{"formula": "BaMoW2Se3 (barium molybdenum tungsten selenide)", "sg": "P2_1/m", "xc": "OFR2", "calculated Eg [eV]": 0.00}
{"formula": "Ag3AlS4", "sg": "I-42m", "xc": "HSE03", "calculated Eg [eV]": 0.00}
{"formula": "Ti2W2STe7", "sg": "P3m1", "xc": "vdW-DF3-opt2", "calculated Eg [eV]": 0.00}
{"formula": "Sc-Ir-Zn compound Sc3Ir2Zn", "sg": "P4/mmm", "case": "on the lattice of Sc3Co2Zn", "xc": "HSE06 hybrid DFT", "calculated Eg [eV]": 0.00}
{"formula": "Mn-Fe-Ni compound Mn2FeNi9", "sg": "P-3m1", "xc": "r2SCAN meta-GGA", "calculated Eg [eV]": 0.00}
{"formula": "Be2Zn3SSe4", "sg": "I-4m2", "xc": "evGW@r²SCAN", "calculated Eg [eV]": 3.64}
{"formula": "C16H10ZnN4S4", "sg": "C2", "xc": "TM", "calculated Eg [eV]": 2.77}
{"formula": "Pd3Al5", "sg": "Pmmm", "xc": "PBEsol+DMFT", "calculated Eg [eV]": 0.00}
{"formula": "Ca2TiO4 (calcium titanium oxide)", "sg": "I4/mmm", "xc": "HLE16", "calculated Eg [eV]": 1.88}
{"formula": "PbSnS2 (lead tin sulfide)", "sg": "Amm2", "case": "+1% biaxial strain in the (001) plane", "xc": "evGW@r²SCAN", "calculated Eg [eV]": 1.04, "measured": "unstrained PbSnS2 (Pnma): optical gap 1.05 eV"}
{"formula": "FePSe4", "sg": "C2/m", "xc": "DFT-LDA", "calculated Eg [eV]": 0.00}
{"formula": "Ca-Cu-Al compound CaCu2Al", "sg": "R-3m", "case": "on the lattice of BaCu2Al", "xc": "optB88-vdW+U", "calculated Eg [eV]": 0.00}
{"formula": "C2H6Hg2O6S2", "sg": "C2/c", "xc": "rVV10", "calculated Eg [eV]": 2.70}
{"formula": "Pb2Ge3C", "sg": "Cm", "case": "at 2 GPa", "xc": "DFT-LDA", "calculated Eg [eV]": 0.00}
{"formula": "WNbSeTe3", "sg": "P3m1", "case": "+0.75% shear strain between [1-100] and [11-20]", "xc": "TM", "calculated Eg [eV]": 0.00}
{"formula": "BiSc7O4Te8", "sg": "I4mm", "xc": "HSE06 hybrid DFT", "calculated Eg [eV]": 0.00}
{"formula": "CuGaBr4 (copper gallium bromide)", "sg": "I-4", "xc": "r²SCAN-L", "remark": "doubtful: it relaxed to a cell whose proportions differ from the given one's by over 8%", "calculated Eg [eV]": 1.87}
{"formula": "Na2InNiF8 (sodium indium nickel fluoride)", "sg": "P2/m", "case": "on the lattice of Ag2InNiF8", "xc": "HSE06 hybrid DFT", "calculated Eg [eV]": 3.21}
{"formula": "Ti-Al compound Ti5Al", "sg": "Cmmm", "case": "+0.8% biaxial strain in the (001) plane", "xc": "r2SCAN meta-GGA", "calculated Eg [eV]": 0.00}
{"formula": "Ni-Cu-Sn compound Ni2CuSn", "sg": "Pmmn", "xc": "HSEsol", "calculated Eg [eV]": 0.00}
{"formula": "GaIn3P2Sb2", "sg": "Cm", "xc": "LAK", "calculated Eg [eV]": 0.23}
{"formula": "Cd2BO3F", "sg": "R-3c", "xc": "B3LYP", "calculated Eg [eV]": 3.93}
{"formula": "SrBa3Ge2O6", "sg": "P-3m1", "xc": "HSE06 hybrid DFT", "calculated Eg [eV]": 3.12}
{"formula": "HgMnF6", "sg": "C2/m", "xc": "SCAN+rVV10", "calculated Eg [eV]": 2.85}
{"formula": "μ-Ni6Nb7", "xc": "EV93", "calculated Eg [eV]": 0.00}
{"formula": "Cs2InBiBr6 (cesium indium bismuth bromide)", "sg": "Fm-3m", "xc": "r²SCAN+D3(BJ)", "calculated Eg [eV]": 1.07}
{"formula": "La3Ru2Si3 (lanthanum ruthenium silicide)", "sg": "C2/m", "xc": "r2SCAN meta-GGA", "calculated Eg [eV]": 0.00}
{"formula": "C6H4INO", "sg": "P21", "xc": "r²SCAN+D3(BJ)", "calculated Eg [eV]": 0.78}
{"formula": "AlGa4BN6", "sg": "R3", "xc": "DD-RSH-CAM", "calculated Eg [eV]": 4.55}
{"formula": "Ta3NbO10", "sg": "Cm", "xc": "evGW0@r²SCAN", "calculated Eg [eV]": 3.40}
{"formula": "O3-CoNaO2", "xc": "DFT-LDA", "calculated Eg [eV]": 0.75}
{"formula": "LiRbH2Br2Cl2", "sg": "C2", "case": "-1.2% uniaxial strain along [010]", "xc": "HSEsol", "calculated Eg [eV]": 5.54}